[r²SCAN] an extra Cl atom in amorphous MoN, mean over cells, at the most stable site (remark: a most stable site has a host atom moved to another place, and a lower one may have been missed; a learned potential made the glass): distance from Cl to the nearest host atom = 2.46 Å, coordination number of Cl = 5
[r²SCAN] one chlorine atom introduced into the amorphous WN structure, averaged over supercells, most stable site in each (remark: a most stable site has a host atom moved to another place, and a lower one may have been missed; a learned potential made the glass): distance from Cl to the nearest host atom = 2.42 Å, coordination number of Cl = 5